Computed values

A neutral O interstitial defect (O<sub>i</sub>) in Co<sub>3</sub>GaGe<sub>2</sub> (P6/mmm) (cell size N<sub>atoms</sub> = 36) was studied in PBEsol (remark: doubtful), where its spin polarisation near the Fermi level equals -12.40 % and its net spin moment of the cell equals 1.544 μB.

Within HSE06, a neutral La-on-Sr antisite defect (LaSr) in Sr<sub>3</sub>LaFe<sub>4</sub>O<sub>12</sub> (Im-3m) (cell size N<sub>atoms</sub> = 40) (remark: doubtful) is found to have a spin polarisation near the Fermi level of 99.98 %.

The (110) surface of MnAgAl2 (P4/mmm) (7.9 Å film) was studied in MS-B86bl (remark: doubtful), where its spin polarisation near the Fermi level equals -30.17 %.

Within r2SCAN+rVV10, the (100) surface of FePd<sub>3</sub>Cu (Cmcm) (3.9 Å slab) (remark: doubtful) is found to have a spin polarisation near the Fermi level of -57.44 %.

Heusler TiCo2Al (Fm-3m) was studied in r2SCAN (remark: doubtful: the average over energy may be far from the value at the Fermi level itself, and can even change the other way), where its spin polarisation near the Fermi level equals 85.23 %.

Within PBEsol, a neutral native Eu interstitial (Eu<sub>i</sub>) in EuGaGe (P6<sub>3</sub>/mmc) (cell size N<sub>atoms</sub> = 36) is found to have a spin polarisation near the Fermi level of 88.46 %, a net spin moment of the cell of 89.55 μB and a largest spin moment on one atom of 6.744 μB.

Mn substituting for Hf in Hf2NiAl3 (R-3m) (1 in 8) was studied in r2SCAN (remark: doubtful), where its spin polarisation near the Fermi level equals -4.36 %.

The (110) surface of CoAgCu4 (P4mm) (3.7 Å film) was studied in r2SCAN (remark: doubtful), where its spin polarisation near the Fermi level equals -36.50 %.